Computed values

When the reaction [CHO2]* + Ru(EtCp)2 → EtCp* + [CHO2]Ru(EtCp) (Ru(EtCp)2 = bis(ethylcyclopentadienyl)ruthenium) at a full inhibitor layer of HCOOH (bound by HCOOH + OH* → CHO2* + H2O; 1.4 per nm²), less one molecule per cell, on methylated a-SiO₂ (SiOCH model) with 2.8 Si-CH₃ and 1.4 OH per nm² (1.45 nm² of surface per supercell) is calculated with HSE06-D3(BJ)//r²SCAN+rVV10 (remark: not checked against measurements; from a constrained structure, not a true saddle; one patch of a glass that a learned potential made; the slab may have a lower form), the energy of the transition state with respect to the separated reactants is 3.02 eV and the ΔE‡ (from the adsorbed state) is 3.78 eV. When the reaction N-H* + Ru(EtCp)(dmpd) → N-Ru(dmpd)* + EtCpH (Ru(EtCp)(dmpd) = (2,4-dimethylpentadienyl)(ethylcyclopentadienyl)ruthenium) at a full inhibitor layer of butanal (bound by butanal → C4H8O*; 0.9 per nm²) on amorphous Si₃N₄ with 4.3×10¹⁴ cm⁻² NH₂ and 4.3×10¹⁴ cm⁻² NH (1.16 nm² of surface per supercell) is calculated with optB88-vdW//r²SCAN+rVV10 (remark: not checked against measurements; its edge-sharing tetrahedra may be unusually reactive; one patch of a glass that a learned potential made; the slab has a lower form), the energy of the transition state with respect to the separated reactants is 0.75 eV, the TS energy on the inhibited surface relative to that on the uninhibited surface, each at its best site is -0.08 eV, the ΔE_r for forming the adsorbed products from the non-interacting reactants is 0.02 eV and the E(separated products) − E(separated reactants) is 1.60 eV. When the reaction HfCp(NMe2)3 → C11H22HfN3* + H* (by C-H scission; HfCp(NMe2)3 = (cyclopentadienyl)tris(dimethylamido)hafnium) at a full inhibitor layer of benzotriazole (bound by benzotriazole → C6H5N3*; 1.9 per nm²), less one molecule per cell, on bare Ru(0001) (1.57 nm² cell) is calculated with optB88-vdW//r²SCAN+rVV10 (remark: not checked against measurements; a spectator ligand has slipped on or left its metal), the energy of the transition state with respect to the separated reactants is -0.77 eV, the ΔE‡ (from the adsorbed state) is 0.53 eV and the TS energy on the inhibited surface relative to that on the uninhibited surface, each at its best site is 1.40 eV. We ran HSE06-D3(BJ)//r²SCAN+rVV10 on the reaction O-H* + MoO2Cl2 → O-MoO2Cl* + HCl at a full inhibitor layer of bis(dimethylamino)dimethylsilane (bound by SiMe2(NMe2)2 + H* → SiC4H12N* + C2H7N; 1.8 per nm²) on amorphous Al₂O₃ with 7.2 OH per 100 Å² of surface (1.11 nm² of surface per supercell) (remark: not checked against measurements; one patch of a glass that a learned potential made; the slab has a lower form) and found that its energy of the transition state with respect to the separated reactants is -0.50 eV, its ΔE‡ (from the adsorbed state) is 1.15 eV, its ΔE_r for forming the adsorbed products from the non-interacting reactants is -1.07 eV and its E(separated products) − E(separated reactants) is -0.97 eV. We ran rev-vdW-DF2//r²SCAN+rVV10 on the reaction O-H* + HfCl4 → O-HfCl3* + HCl at a full inhibitor layer of iodoethane (bound by EtI → C2H5* + I*; 1.7 per nm²), less one molecule per cell, on amorphous HfO₂ with 6.7 OH per 100 Å² of surface (1.19 nm² of surface per supercell) (remark: not checked against measurements; one patch of a glass that a learned potential made) and found that its energy of the transition state with respect to the separated reactants is -0.67 eV, its ΔE‡ (from the adsorbed state) is 1.39 eV, its TS energy on the inhibited surface relative to that on the uninhibited surface, each at its best site is 0.65 eV, its ΔE_r for forming the adsorbed products from the non-interacting reactants is -1.28 eV and its E(separated products) − E(separated reactants) is -0.73 eV. We ran optB88-vdW//r²SCAN+rVV10 on the reaction HfCpCl3 → C5H4Cl3Hf* + H* (by C-H scission; HfCpCl3 = trichloro(cyclopentadienyl)hafnium) at a full inhibitor layer of acetic acid (bound by AcOH → C2H3O2* + ½ H2; 7.4 per nm²), less one molecule per cell, on bare W(110) surface (1.48 nm² of surface per supercell) (remark: not checked against measurements; from a constrained structure, not a true saddle) and found that its energy of the transition state with respect to the separated reactants is 3.38 eV, its ΔE‡ (from the adsorbed state) is 3.92 eV and its TS energy on the inhibited surface relative to that on the uninhibited surface, each at its best site is 5.58 eV. When the reaction Mo(C6H6)2 → C12H11Mo* + H* (by C-H scission, on the surface's metal atoms) at a full inhibitor layer of aniline (bound by aniline → C6H6N* + ½ H2; 4.5 per nm²) on clean (100) surface of TiN (1.78 nm² of surface per supercell) is calculated with r²SCAN+rVV10 (remark: not checked against measurements; a spectator ligand has slipped on or left its metal; a structure isn't fully relaxed), the energy of the transition state with respect to the separated reactants is 3.58 eV and the TS energy on the inhibited surface relative to that on the uninhibited surface, each at its best site is 3.26 eV. When the reaction Al-O + HF → Al-F + H-O of one molecule with one Al-O bond in a-Al₂SiO₅ (attack on Al bonded to 4 O, cleaving one typical 1.75 Å bond to O that links 3 Al, at 93° and 146° to that bond) is calculated with r²SCAN+rVV10 (remark: barely checked against measurements; a learned potential made the glass; other bonds change too; probably about 0.2 eV too low, to judge by coupled cluster on molecules; the search is unsure in glasses with a metal; a higher saddle may lie on the way), the barrier height ΔE‡ relative to the infinitely separated molecule and glass is 0.70 eV and the activation energy E_a from the lowest-energy pre-reaction state at the bond is 1.37 eV. We ran optB88-vdW//r²SCAN+rVV10 on the reaction O-[C3H9Si]* + MoCl5 → O-MoCl4* + [C3H9Si]Cl at a full inhibitor layer of (dimethylamino)trimethylsilane (bound by SiMe3(NMe2) + H* → SiC3H9* + C2H7N; 2.5 per nm²), less one molecule per cell, on a-Si₂N₂O (NH₂: 1.7 nm⁻², OH: 3.4 nm⁻², NH: 3.4 nm⁻²) (1.18 nm² of surface per supercell) (remark: not checked against measurements; its edge-sharing tetrahedra may be unusually reactive; one patch of a glass that a learned potential made; the slab has a lower form) and found that its energy of the transition state with respect to the separated reactants is 1.35 eV, its ΔE‡ (from the adsorbed state) is 2.25 eV and its E(separated products) − E(separated reactants) is 0.10 eV. When the reaction Mo(CO)6 → Mo(CO)5* + CO* at a full inhibitor layer of trimethoxy(propyl)silane (bound by Si(nPr)(OMe)3 → SiC5H13O2* + CH2O* + ½ H2; 2.0 per nm²), less one molecule per cell, on bare Mo(110) surface (1.54 nm² of surface per supercell) is calculated with rev-vdW-DF2//r²SCAN+rVV10 (remark: not checked against measurements; from a constrained structure, not a true saddle; the inhibitors move aside, over an unknown barrier), the energy of the transition state with respect to the separated reactants is -4.96 eV and the TS energy on the inhibited surface relative to that on the uninhibited surface, each at its best site is -0.34 eV.